At the r2SCAN level, the (001) surface of Co2Ni [I41/amd] (15.5 Å film) shows a mean density of states in a window of roughly ±0.2 eV centred on EF of 0.855 states/eV per atom and a largest local spin magnetic moment μ_spin of 2.044 μ_B. At the r2SCAN+D3(BJ) level, a two-dimensional structure of GaS₂ [P-1, #2] (thickness of 2 layers) shows a hole effective mass (harmonic mean over directions) of 3.068 m_0. According to WC, FeRh4AuGa2 [P4/mmm] has a mean density of states in a window of roughly ±0.4 eV centred on EF of 0.758 states/eV per atom, a spin polarization near EF of 3.64 % and a largest local spin magnetic moment μ_spin of 3.180 μ_B. According to LDA, the point defect V_Zr[0] in a sheet of ZrI₂ (cell size N_atoms = 36) (remark: doubtful: the moment doesn't fit the electron count, so bands are partly filled on this k-mesh) has a total spin moment ms of the cell of 0.574 μ_B and a largest local spin magnetic moment μ_spin of 0.120 μ_B. According to HSE06+D3, a two-dimensional structure of InGa₅TeSe₅ [Cm, #8] (thickness of 2 layers) has a computed energy band gap of 2.1 eV. At the HSE06 level, Li substituting for Cu (site 1 of 3) in CoCu5Sn6 [R-3] (1 in 20) shows a mean density of states in a window of roughly ±0.4 eV centred on EF of 0.344 states/eV per atom. At the PBEsol level, the (10-10) surface of Ti2Ru3Ga [P-3m1] (7.4 Å film) shows a mean density of states in a window of roughly ±0.2 eV centred on EF of 0.610 states/eV per atom. According to SevenNet-l3i5 (machine-learned potential), O3-NaTiS2 [R-3m] has a ΔEf of -1.4 eV/atom. At the v2-sregTM level, a two-dimensional structure of AgBSe₂ [P-1, #2] (thickness of 2 layers) shows an electron affinity of 4.1 eV. At the PBEsol level, the (110) surface of SrGaSb [Pnma] (8.3 Å film) shows a surface energy σ of 0.6 J/m2. At the PBEsol level, Pt₃Zn₂ [R-3m, #166] shows a min. optical phonon freq. at Γ (imag. as negative) of 48.24 cm⁻¹. At the r2SCAN+rVV10 level, a two-dimensional structure of ordered WS₀.₅Te₁.₅ [Pm, #6] (thickness of 2 layers) (remark: doubtful) shows a work function Φ of 4.5 eV. At the r2SCAN level, Pd₂GaS₃ [Cm, #8] shows a 589 nm reflectivity of 44.74 %, a real part of the complex refractive index at 589 nm of 2.812, an extinction coefficient κ (λ = 589 nm) of 2.413, a real part of the complex refractive index at 193 nm of 2.187 and an extinction coefficient κ (λ = 193 nm) of 1.616. At the MS1 level, the Pd₃Se₂(0001) surface [R32, #155] (13.0 Å slab) (remark: doubtful: it includes the strain energy of another functional's geometry) shows a surface energy σ of 1.0 J/m2. At the LDA level, Nb2SbO7F [Cmmm] shows an electron effective mass m* of 0.30 m_0. At the PBEsol level, LaRhGa₄Si₂ [P4/mmm, #123] shows an elastic stiffness coefficient c33 of 149.5 GPa, an elastic stiffness coefficient c44 of 55.81 GPa, a νH of 0.336, a vL (polycrystal) of 4.781 km s⁻¹, an aggregate shear-wave velocity VS of 2.379 km s⁻¹ and a Debye temperature from elastic constants of 303.6 K.